DFT results

Q: What does HSE06+SOC give for holes in Ag3Bi3TiS8 (R-3m)?
A: The maximum power factor per unit relaxation time (PF/τ) at room temperature is 10 ×10¹⁰ W/(m K² s), the maximum power factor per unit relaxation time (PF/τ) at 600 K is 27 ×10¹⁰ W/(m K² s) and the maximum power factor per unit relaxation time (PF/τ) at 900 K is 48 ×10¹⁰ W/(m K² s).

Task: estimate the HSE06+SOC result for electrons in orthorhombic O4 Se1 Si1 Y2 (Pbcm, No. 57).
Answer: maximum power factor per unit relaxation time (PF/τ) at room temperature 10 ×10¹⁰ W/(m K² s), maximum power factor per unit relaxation time (PF/τ) at 600 K 25 ×10¹⁰ W/(m K² s) and maximum power factor per unit relaxation time (PF/τ) at 900 K 34 ×10¹⁰ W/(m K² s)

Q: What does r2SCAN+SOC give for holes in ZnTi(SO4)3 (R3c) (remark: The holes are so heavy that they may hop rather than move in bands, which the calculation assumes)?
A: The maximum power factor per unit relaxation time (PF/τ) at room temperature is 4.6 ×10¹⁰ W/(m K² s), the maximum power factor per unit relaxation time (PF/τ) at 600 K is 5.2 ×10¹⁰ W/(m K² s) and the maximum power factor per unit relaxation time (PF/τ) at 900 K is 4.9 ×10¹⁰ W/(m K² s).

Q: What does r2SCAN+SOC give for holes in monoclinic H1 O5 Rb5 Si1 (C2/m, No. 12) (remark: The holes are so heavy that they may hop rather than move in bands, which the calculation assumes)?
A: The maximum power factor per unit relaxation time (PF/τ) at room temperature is 4.0 ×10¹⁰ W/(m K² s), the maximum power factor per unit relaxation time (PF/τ) at 600 K is 3.5 ×10¹⁰ W/(m K² s) and the maximum power factor per unit relaxation time (PF/τ) at 900 K is 2.8 ×10¹⁰ W/(m K² s).

Task: estimate the r2SCAN+SOC result for holes in monoclinic calcium bismuth oxide (Ca₂Bi₂O₅) (P2₁/c, No. 14).
Answer: maximum power factor per unit relaxation time (PF/τ) at room temperature 11 ×10¹⁰ W/(m K² s), maximum power factor per unit relaxation time (PF/τ) at 600 K 25 ×10¹⁰ W/(m K² s) and maximum power factor per unit relaxation time (PF/τ) at 900 K 37 ×10¹⁰ W/(m K² s)

Task: estimate the r2SCAN+SOC result for electrons in BaAu2SnS4 (C2221) (remark: The undoped crystal's own electrons and holes change the coefficient by 10 μV/K or more up to 10¹⁸ per cm³ at 900 K, and the second set's often at heavier doping and lower temperature too. Those values hang on the gap, and on giving electrons and holes the same relaxation time. r2SCAN usually makes a gap too narrow. HSE06 gives these bands a gap of 1.40 eV).
Answer: maximum power factor per unit relaxation time (PF/τ) at room temperature 2.5 ×10¹⁰ W/(m K² s), maximum power factor per unit relaxation time (PF/τ) at 600 K 6.6 ×10¹⁰ W/(m K² s) and maximum power factor per unit relaxation time (PF/τ) at 900 K 11 ×10¹⁰ W/(m K² s)

Q: What does r2SCAN+SOC give for electrons in Bi4Se5S (C2/m) (remark: The undoped crystal's own electrons and holes change the coefficient by 10 μV/K or more up to 10¹⁹ per cm³ at 300 K, up to 10²⁰ at 600 K and up to 10²⁰ at 900 K, and the second set's often at heavier doping and lower temperature too. Those values hang on the overlap, and on giving electrons and holes the same relaxation time. r2SCAN can close a real gap. HSE06 gives these bands a gap of 0.07 eV)?
A: The maximum power factor per unit relaxation time (PF/τ) at room temperature is 6.7 ×10¹⁰ W/(m K² s), the maximum power factor per unit relaxation time (PF/τ) at 600 K is 15 ×10¹⁰ W/(m K² s) and the maximum power factor per unit relaxation time (PF/τ) at 900 K is 24 ×10¹⁰ W/(m K² s).

Task: estimate the r2SCAN+SOC result for electrons in Mg2ZrSnO6 (R3).
Answer: maximum power factor per unit relaxation time (PF/τ) at room temperature 13 ×10¹⁰ W/(m K² s), maximum power factor per unit relaxation time (PF/τ) at 600 K 34 ×10¹⁰ W/(m K² s) and maximum power factor per unit relaxation time (PF/τ) at 900 K 46 ×10¹⁰ W/(m K² s)

Task: estimate the r2SCAN+SOC result for holes in orthorhombic ScNbO₄ (scandium niobate) (Pnc2, No. 30) (remark: The holes are so heavy that they may hop rather than move in bands, which the calculation assumes).
Answer: maximum power factor per unit relaxation time (PF/τ) at room temperature 16 ×10¹⁰ W/(m K² s), maximum power factor per unit relaxation time (PF/τ) at 600 K 27 ×10¹⁰ W/(m K² s) and maximum power factor per unit relaxation time (PF/τ) at 900 K 32 ×10¹⁰ W/(m K² s)

Q: What does HSE06+SOC give for holes in tetragonal As1 Ca4 N1 Se1 (I4mm, No. 107)?
A: The maximum power factor per unit relaxation time (PF/τ) at room temperature is 4.9 ×10¹⁰ W/(m K² s), the maximum power factor per unit relaxation time (PF/τ) at 600 K is 15 ×10¹⁰ W/(m K² s) and the maximum power factor per unit relaxation time (PF/τ) at 900 K is 29 ×10¹⁰ W/(m K² s).

Q: What does r2SCAN+SOC give for holes in beta-lithium aluminide (remark: The undoped crystal's own electrons and holes change the coefficient by 10 μV/K or more up to 10²⁰ per cm³ at 300 K, up to 10²¹ at 600 K and up to 10²¹ at 900 K, and the second set's often at heavier doping and lower temperature too. Those values, of which some even have their sign reversed, hang on the overlap, and on giving electrons and holes the same relaxation time. r2SCAN can close a real gap. HSE06 gives these bands no gap)?
A: The maximum power factor per unit relaxation time (PF/τ) at room temperature is 2.9 ×10¹⁰ W/(m K² s), the maximum power factor per unit relaxation time (PF/τ) at 600 K is 5.8 ×10¹⁰ W/(m K² s) and the maximum power factor per unit relaxation time (PF/τ) at 900 K is 6.7 ×10¹⁰ W/(m K² s).

Q: What does HSE06+SOC give for electrons in monoclinic S3 Se2 Sr6 Te1 (C2/m, No. 12)?
A: The maximum power factor per unit relaxation time (PF/τ) at room temperature is 10 ×10¹⁰ W/(m K² s), the maximum power factor per unit relaxation time (PF/τ) at 600 K is 28 ×10¹⁰ W/(m K² s) and the maximum power factor per unit relaxation time (PF/τ) at 900 K is 48 ×10¹⁰ W/(m K² s).